Nb5Ge3B (P63/mcm), r2SCAN structure by LAK + Boltzmann transport with a constant mean free path (remark: not checked against measurements) => transverse orbital magnetoresistance Δρ/ρ at Bλ = 100 T nm (averaged over three axes) 4.4 %, transverse orbital magnetoresistance Δρ/ρ at Bλ = 1000 T nm (averaged over three axes) 86 %, longitudinal orbital magnetoresistance Δρ/ρ at Bℓ = 100 T nm, averaged over three axes 2.2 %, longitudinal orbital magnetoresistance Δρ/ρ at Bℓ = 1000 T nm, averaged over three axes 29 %
LiIrAl2 (Fm-3m), geometry optimized at the r²SCAN level by r2SCAN with spin–orbit coupling + Boltzmann transport with a constant mean free path (remark: not checked against measurements) => transverse orbital magnetoresistance Δρ/ρ at Bλ = 100 T nm (averaged over three axes) 0.26 %, transverse orbital magnetoresistance Δρ/ρ at Bλ = 1000 T nm (averaged over three axes) 14 %, longitudinal orbital magnetoresistance Δρ/ρ at Bℓ = 100 T nm, averaged over three axes 0.20 %, longitudinal orbital magnetoresistance Δρ/ρ at Bℓ = 1000 T nm, averaged over three axes 9.9 %
TiP (P63/mmc), r2SCAN structure by r2SCAN + Boltzmann transport with a constant mean free path (remark: not checked against measurements) => transverse orbital magnetoresistance Δρ/ρ at Bλ = 100 T nm (averaged over three axes) 2.2 %, transverse orbital magnetoresistance Δρ/ρ at Bλ = 1000 T nm (averaged over three axes) 53 %, longitudinal orbital magnetoresistance Δρ/ρ at Bℓ = 100 T nm, averaged over three axes 1.2 %, longitudinal orbital magnetoresistance Δρ/ρ at Bℓ = 1000 T nm, averaged over three axes 19 %
Mo5As4 (I4/m), r2SCAN structure by r2SCAN + Boltzmann transport with a constant mean free path (remark: not checked against measurements) => transverse orbital magnetoresistance Δρ/ρ at Bλ = 100 T nm (averaged over three axes) 1.3 %, transverse orbital magnetoresistance Δρ/ρ at Bλ = 1000 T nm (averaged over three axes) 34 %, longitudinal orbital magnetoresistance Δρ/ρ at Bℓ = 100 T nm, averaged over three axes 0.74 %, longitudinal orbital magnetoresistance Δρ/ρ at Bℓ = 1000 T nm, averaged over three axes 23 %
Pd2As (Cmc21), r2SCAN structure, axes a < c < b by PBEsol + Boltzmann transport with a constant mean free path (remark: not checked against measurements) => transverse orbital magnetoresistance Δρ/ρ at Bλ = 100 T nm (averaged over three axes) 2.3 %, transverse orbital magnetoresistance Δρ/ρ at Bλ = 1000 T nm (averaged over three axes) 78 %, longitudinal orbital magnetoresistance Δρ/ρ at Bℓ = 100 T nm, averaged over three axes 1.0 %, longitudinal orbital magnetoresistance Δρ/ρ at Bℓ = 1000 T nm, averaged over three axes 20 %
Zr3Pd4 (R-3), geometry optimized at the r²SCAN level by PBEsol + Boltzmann transport with a constant mean free path (remark: not checked against measurements) => transverse orbital magnetoresistance Δρ/ρ at Bλ = 100 T nm (averaged over three axes) 3.1 %, transverse orbital magnetoresistance Δρ/ρ at Bλ = 1000 T nm (averaged over three axes) 67 %, longitudinal orbital magnetoresistance Δρ/ρ at Bℓ = 100 T nm, averaged over three axes 1.7 %, longitudinal orbital magnetoresistance Δρ/ρ at Bℓ = 1000 T nm, averaged over three axes 31 %
Sc4Rh7Ge6 (Im-3m), geometry optimized at the r²SCAN level by LAK + Boltzmann transport with a constant mean free path (remark: not checked against measurements) => transverse orbital magnetoresistance Δρ/ρ at Bλ = 100 T nm (averaged over three axes) 2.5 %, transverse orbital magnetoresistance Δρ/ρ at Bλ = 1000 T nm (averaged over three axes) 53 %, longitudinal orbital magnetoresistance Δρ/ρ at Bℓ = 100 T nm, averaged over three axes 1.3 %, longitudinal orbital magnetoresistance Δρ/ρ at Bℓ = 1000 T nm, averaged over three axes 19 %
CaPtGa (Pnma), relaxed using the r2SCAN functional, b the shortest axis and c the longest by LAK + Boltzmann transport with a constant mean free path (remark: not checked against measurements) => transverse orbital magnetoresistance Δρ/ρ at Bλ = 100 T nm (averaged over three axes) 4.0 %, transverse orbital magnetoresistance Δρ/ρ at Bλ = 1000 T nm (averaged over three axes) 74 %, longitudinal orbital magnetoresistance Δρ/ρ at Bℓ = 100 T nm, averaged over three axes 2.1 %, longitudinal orbital magnetoresistance Δρ/ρ at Bℓ = 1000 T nm, averaged over three axes 33 %